Calculated properties

At the GGA-PBEsol level, a (010)-oriented surface of monoclinic Sr6S5Se (space group C2/m) (12.7 Å slab) shows a specific surface energy of 0.91 J/m2.
According to MACE-MPA-0 (machine-learned potential), orthorhombic intermetallic TaMoRuRh5 (space group Amm2) has an E_f of -0.37 eV atom⁻¹.
According to vdW-DF3-opt2, a (100)-oriented surface of orthorhombic intermetallic VPd (space group Pnma) (4.6 Å slab) has an electron work function of 4.88 eV.
At the HSE level, a neutral H_i center in hexagonal intermetallic TaMoRh3Co3 (space group P-6m2) (periodic cell with 24 atoms) shows a spin polarization P close to the Fermi level of -22.76 %, a total spin magnetic moment of the cell of 14.47 μB and a largest atomic spin magnetic moment of 1.861 μB.
According to DFT-LDA, a neutral V_Au center in tetragonal intermetallic Mg4AuCu (space group I422) (48-atom supercell, elemental reference states) (remark: doubtful: it includes the strain energy of another functional's geometry) has a ΔEf of 2.25 eV.
At the PET-OMat-S (machine-learned potential) level, a (110)-oriented surface of monoclinic aluminum bismuth sulfide (AlBiS2) (space group P2/c) (9.6 Å slab) shows a specific surface energy of 0.45 J/m2.
At the r2SCAN+SOC level, a Pb_Ga center (site 2 of 3) in orthorhombic intermetallic La2IrPt3Ga4 (space group C222) (substituted fraction x = 1/12) shows an electronic DOS in a window of about ±0.4 eV centered on the Fermi energy of 0.493 states/eV per atom.
At the r²SCAN level, a Mn_Co center in cubic intermetallic FeCoNiAl (space group F-43m) (substituted fraction x = 1/8) (remark: doubtful) shows a total spin magnetic moment of the cell of 42.83 μB.